Simulation summary

| Compound | Symmetry | Theory | Total magnetic moment per atom [Bohr magnetons per atom] |
|---|---|---|---|
| LiOH | P4/nmm, tetragonal | DFT-PBE | 0.00 |